Simulation summary

According to r2SCAN+rVV10, the (010) surface of Nb3F7 in Cmce has a surface energy of 0.30 J/m2. At the DFT-r2SCAN level, Be$_4$WN$_4$ in P3m1, #156 shows a net magnetic moment of 0.00 μB/atom.